Computed values

formula & symmetry & case & functional & remark & result \\
\hline
PtAl$_7$ & Pmmm & - & r2SCAN meta-GGA & - & near-Fermi-level density of states (DOS, window half-width ≈ 0.2 eV) 0.310 states/eV per atom \\
NaPt$_4$Sb$_2$ & R$\bar{3}$m & - & GGA-PBE & doubtful & near-Fermi-level density of states (DOS, window half-width ≈ 0.2 eV) 0.618 states/eV per atom \\
MgPb & Pmma & - & AM05 & - & near-Fermi-level density of states (DOS, window half-width ≈ 0.2 eV) 0.415 states/eV per atom; ⟨v$_F$⟩ 11.68 10⁵ m/s \\
TaW & Cmmm & - & RPBE & - & near-Fermi-level density of states (DOS, window half-width ≈ 0.2 eV) 0.720 states/eV per atom; ⟨v$_F$⟩ 6.543 10⁵ m/s \\
PrNi$_2$B$_2$C & I4/mmm & - & r2SCAN meta-GGA & - & near-Fermi-level density of states (DOS, window half-width ≈ 0.2 eV) 1.757 states/eV per atom; degree of spin polarisation around E$_F$ 78.01 %; largest local spin magnetic moment μ$_{spin}$ 1.760 Bohr magnetons \\
NaTa$_2$S$_4$ & - & 2D sheet & GGA-PBEsol & - & near-Fermi-level density of states (DOS, window half-width ≈ 0.2 eV) 0.350 states/eV per atom \\
β-Cr$_2$N & P$\bar{3}$1m & (0001)-plane biaxial strain: +1.5%, cell clamped out of plane & r2SCAN+rVV10 & - & near-Fermi-level density of states (DOS, window half-width ≈ 0.2 eV) 0.980 states/eV per atom \\
AuInO$_2$ & P6$_3$/mmc & uniaxial [11$\bar{2}$0] strain of +2.4% & DFT-LDA & doubtful & near-Fermi-level density of states (DOS, window half-width ≈ 0.2 eV) 0.062 states/eV per atom \\
TaSeS & - & 2D sheet & r2SCAN meta-GGA & - & near-Fermi-level density of states (DOS, window half-width ≈ 0.2 eV) 0.751 states/eV per atom \\
SiC & Pmma & - & GGA-PBEsol & - & near-Fermi-level density of states (DOS, window half-width ≈ 0.2 eV) 0.236 states/eV per atom; ⟨v$_F$⟩ 7.411 10⁵ m/s \\
VNbS$_4$ & - & 2D sheet & r2SCAN meta-GGA & - & near-Fermi-level density of states (DOS, window half-width ≈ 0.2 eV) 0.835 states/eV per atom \\
WMoGeSi3 & Cm & +3% biaxial strain in the (001) plane & r2SCAN meta-GGA & - & near-Fermi-level density of states (DOS, window half-width ≈ 0.2 eV) 0.120 states/eV per atom \\
Pt$_3$PdGe$_2$Si$_2$ & Pm & cell parameters taken from Pt$_3$NiGe$_2$Si$_2$ & SCAN & - & near-Fermi-level density of states (DOS, window half-width ≈ 0.2 eV) 0.222 states/eV per atom \\
BaCaAl$_7$Ga & P2 & - & GGA-PBE & - & near-Fermi-level density of states (DOS, window half-width ≈ 0.2 eV) 0.251 states/eV per atom \\
SnMoS$_4$ & Cm & (100) plane strained biaxially by -3% & revPBE & - & near-Fermi-level density of states (DOS, window half-width ≈ 0.2 eV) 0.368 states/eV per atom \\
InPbSi & P6$_3$/mmc & - & GGA-PBEsol & - & near-Fermi-level density of states (DOS, window half-width ≈ 0.2 eV) 0.528 states/eV per atom \\
TiTaSi$_4$ & Amm2 & (001) plane strained biaxially by -0.75% & GGA-PBE & - & near-Fermi-level density of states (DOS, window half-width ≈ 0.2 eV) 0.428 states/eV per atom \\
Ni4Si3Ge & Pm & -0.75% biaxial strain in the (001) plane & GGA-PBE & - & near-Fermi-level density of states (DOS, window half-width ≈ 0.2 eV) 0.308 states/eV per atom; strain energy per atom 1.139 meV per atom; mean in-plane stress σ$_∥$ (positive = tensile) -1.867 GPa \\
hcp Cd & P63/mmc & - & GGA-PBEsol & - & near-Fermi-level density of states (DOS, window half-width ≈ 0.2 eV) 0.220 states/eV per atom; ⟨v$_F$⟩ 14.26 10⁵ m/s \\
TiMoCoAl & Pmmm & - & GGA-PBEsol & - & near-Fermi-level density of states (DOS, window half-width ≈ 0.2 eV) 1.106 states/eV per atom; ⟨v$_F$⟩ 2.956 10⁵ m/s \\
Pb$_2$RuNbO$_6$ & P4/mmm & external pressure of 1.5 GPa & GGA-PBE & - & near-Fermi-level density of states (DOS, window half-width ≈ 0.2 eV) 0.354 states/eV per atom; largest local spin magnetic moment μ$_{spin}$ 0.026 Bohr magnetons \\
AlCu & P4/mmm & - & GGA-PBE & - & near-Fermi-level density of states (DOS, window half-width ≈ 0.2 eV) 0.341 states/eV per atom; ⟨v$_F$⟩ 9.605 10⁵ m/s \\
LuPtSn & P-62m & - & GGA-PBE & - & near-Fermi-level density of states (DOS, window half-width ≈ 0.2 eV) 0.346 states/eV per atom \\
Ag$_2$PdAl & P3m1 & external pressure of 2.5 GPa & SCAN & - & near-Fermi-level density of states (DOS, window half-width ≈ 0.2 eV) 0.307 states/eV per atom \\
dhcp Al & P6$_3$/mmc & initial space group P63/mmc & LDA (VWN) & - & near-Fermi-level density of states (DOS, window half-width ≈ 0.2 eV) 0.416 states/eV per atom \\
Ru$_2$Rh & P$\bar{3}$m1 & - & r2SCAN meta-GGA & - & near-Fermi-level density of states (DOS, window half-width ≈ 0.2 eV) 0.946 states/eV per atom \\
MoRu4 & P-6m2 & - & r2SCAN+rVV10 & - & near-Fermi-level density of states (DOS, window half-width ≈ 0.2 eV) 0.902 states/eV per atom \\
Ga$_2$AlInN$_2$As$_2$ & P3m1 & - & GGA-PBE & - & near-Fermi-level density of states (DOS, window half-width ≈ 0.2 eV) 0.188 states/eV per atom \\
TaAs2 & I4/mmm & - & DFT-LDA & - & near-Fermi-level density of states (DOS, window half-width ≈ 0.2 eV) 0.432 states/eV per atom \\
hR3-CaSi$_2$ & - & R$\bar{3}$m (form 1) before relaxation & GGA-PBEsol & - & near-Fermi-level density of states (DOS, window half-width ≈ 0.2 eV) 0.249 states/eV per atom; ⟨v$_F$⟩ 4.072 10⁵ m/s; direction-averaged Drude plasma frequency 2.423 eV; intraband plasma frequency ω$_p$ (E ∥ c) 2.911 eV; ⟨ρλ⟩ (orientational average) 37.72 10⁻¹⁶ Ω m²; basal-plane resistivity scaling figure of merit (ρ$_{0λ}$) 39.22 10⁻¹⁶ Ω m² \\
RuNiTi$_2$ & P4/mmm & external pressure of 6 GPa & GGA-PBE & - & near-Fermi-level density of states (DOS, window half-width ≈ 0.2 eV) 1.000 states/eV per atom \\
HfNbSe$_4$ & - & 2D sheet, in-plane uniaxial ε = +1%, ⊥ shortest lattice translation & LDA (VWN) & - & near-Fermi-level density of states (DOS, window half-width ≈ 0.2 eV) 0.434 states/eV per atom \\